{"formula": "WPb31Se32", "sg": "Fmm2", "xc": "r2SCAN+rVV10", "D_calc [g/cc]": 8.26, "signed distance to the hull of all other phases (positive above) [meV per atom]": 50, "cohesive energy per atom [eV atom⁻¹]": 3.60, "D(EF) [per eV per atom]": 0.11}
{"formula": "Cu3CoLa4", "sg": "Pm", "xc": "r2SCAN+rVV10", "D_calc [g/cc]": 7.04, "signed distance to the hull of all other phases (positive above) [meV per atom]": 47, "cohesive energy per atom [eV atom⁻¹]": 4.36, "D(EF) [per eV per atom]": 0.84}
{"formula": "Sc8CoGd7O16", "sg": "R-3m", "xc": "hybrid DFT (HSE06)", "D_calc [g/cc]": 5.42, "signed distance to the hull of all other phases (positive above) [meV per atom]": 291}
{"formula": "CaB2C2", "sg": "I4/mcm", "xc": "r2SCAN+rVV10", "D_calc [g/cc]": 2.72, "signed distance to the hull of all other phases (positive above) [meV per atom]": -76, "cohesive energy per atom [eV atom⁻¹]": 6.48}
{"formula": "Al2MnSi", "sg": "P21/c", "xc": "r2SCAN+rVV10", "D_calc [g/cc]": 3.86, "cohesive energy per atom [eV atom⁻¹]": 4.11}
{"formula": "yttrium oxytelluride", "sg": "I4/mmm", "xc": "r2SCAN+rVV10", "D_calc [g/cc]": 5.90, "signed distance to the hull of all other phases (positive above) [meV per atom]": -123, "cohesive energy per atom [eV atom⁻¹]": 6.66}
{"formula": "Zr2TaCo2", "sg": "I4/mmm", "xc": "revTPSS", "D_calc [g/cc]": 9.71, "D(EF) [per eV per atom]": 0.69}
{"formula": "ε-Hf3N2", "xc": "DFT (r2SCAN)", "D_calc [g/cc]": 13.50, "cohesive energy per atom [eV atom⁻¹]": 7.34, "D(EF) [per eV per atom]": 0.251}
{"formula": "Ni7CoSi8", "sg": "Pm", "xc": "DFT (r2SCAN)", "D_calc [g/cc]": 6.08, "signed distance to the hull of all other phases (positive above) [meV per atom]": 3, "cohesive energy per atom [eV atom⁻¹]": 5.14, "D(EF) [per eV per atom]": 0.26}
{"formula": "Pt2Pd2Co", "sg": "I4/mmm", "xc": "DFT (r2SCAN)", "D_calc [g/cc]": 15.30, "signed distance to the hull of all other phases (positive above) [meV per atom]": -2, "cohesive energy per atom [eV atom⁻¹]": 4.97, "D(EF) [per eV per atom]": 0.89}
{"formula": "Tl4Si5O12", "sg": "C2/c", "xc": "DFT (r2SCAN)", "D_calc [g/cc]": 5.39, "signed distance to the hull of all other phases (positive above) [meV per atom]": -21, "cohesive energy per atom [eV atom⁻¹]": 5.55}
{"formula": "AlCu5Pd2", "sg": "Pbam", "xc": "DFT (r2SCAN)", "D_calc [g/cc]": 9.18, "signed distance to the hull of all other phases (positive above) [meV per atom]": 35, "cohesive energy per atom [eV atom⁻¹]": 4.19, "D(EF) [per eV per atom]": 0.24}
{"formula": "Pd5ScSe", "sg": "P4/mmm", "xc": "DFT (r2SCAN)", "D_calc [g/cc]": 9.47, "signed distance to the hull of all other phases (positive above) [meV per atom]": 30, "cohesive energy per atom [eV atom⁻¹]": 4.49, "D(EF) [per eV per atom]": 0.52}
{"formula": "CdCuAgSiTe4", "sg": "I-4", "xc": "r2SCAN+rVV10", "D_calc [g/cc]": 5.85, "signed distance to the hull of all other phases (positive above) [meV per atom]": 12, "cohesive energy per atom [eV atom⁻¹]": 3.13}
{"formula": "SnIrEr", "sg": "P-62m", "xc": "DFT (r2SCAN)", "D_calc [g/cc]": 12.86, "signed distance to the hull of all other phases (positive above) [meV per atom]": -91, "D(EF) [per eV per atom]": 0.60}
{"formula": "ReZrSi", "sg": "P-62m", "xc": "DFT (r2SCAN)", "D_calc [g/cc]": 10.56, "cohesive energy per atom [eV atom⁻¹]": 6.80, "D(EF) [per eV per atom]": 0.241}
{"formula": "Ti2MnO4", "sg": "I41/a", "xc": "r2SCAN+U+rVV10", "D_calc [g/cc]": 4.41, "signed distance to the hull of all other phases (positive above) [meV per atom]": -3, "experiment": "Ti2MnO4 (spinel, Fd-3m): density 4.37 g/cm³ (pycnometry)"}
{"formula": "CaScO2Cl", "sg": "C2/m", "xc": "DFT (r2SCAN)", "D_calc [g/cc]": 2.92, "signed distance to the hull of all other phases (positive above) [meV per atom]": 21, "cohesive energy per atom [eV atom⁻¹]": 6.01}
{"formula": "lutetium pyrosilicate", "sg": "P43212", "xc": "DFT (r2SCAN)", "D_calc [g/cc]": 6.70, "signed distance to the hull of all other phases (positive above) [meV per atom]": 9, "cohesive energy per atom [eV atom⁻¹]": 6.92, "experiment": "Lu2Si2O7 (thortveitite type, monoclinic, C2/m): density 6.23 g/cm³"}
{"formula": "CoAlSi", "sg": "P21/m", "xc": "DFT (r2SCAN)", "D_calc [g/cc]": 4.70, "signed distance to the hull of all other phases (positive above) [meV per atom]": 65, "D(EF) [per eV per atom]": 0.49}
{"formula": "ordered Hg0.125Zn0.875HfF6", "sg": "R-3", "xc": "PBE0", "D_calc [g/cc]": 4.79, "signed distance to the hull of all other phases (positive above) [meV per atom]": 5}
{"formula": "FeSn2", "sg": "I4/mcm", "xc": "BEEF-vdW", "D_calc [g/cc]": 8.27, "signed distance to the hull of all other phases (positive above) [meV per atom]": 52, "D(EF) [per eV per atom]": 0.26}
{"formula": "Y6Ir5", "sg": "Immm", "xc": "DFT (r2SCAN)", "D_calc [g/cc]": 10.48, "signed distance to the hull of all other phases (positive above) [meV per atom]": 11, "cohesive energy per atom [eV atom⁻¹]": 6.34, "D(EF) [per eV per atom]": 0.42}
{"formula": "GaPtSc", "sg": "Pnma", "xc": "DFT (r2SCAN)", "D_calc [g/cc]": 9.93, "signed distance to the hull of all other phases (positive above) [meV per atom]": -67, "cohesive energy per atom [eV atom⁻¹]": 5.33, "D(EF) [per eV per atom]": 0.43}